Computed values

Q: What does PET-OMAD-S (machine-learned potential) give for AlIn5As4Sb2 (space group P3m1)?
A: The Hill shear modulus is 22.69 GPa, the VRH-averaged elastic modulus E is 59.09 GPa, the elastic stiffness c11 is 82.49 GPa, the elastic stiffness c12 is 34.20 GPa, the elastic stiffness c13 is 30.13 GPa and the elastic stiffness c33 is 93.96 GPa.